DFT results

Cu3PS4 (No. 121) by r2SCAN -> formation energy -0.4 eV per atom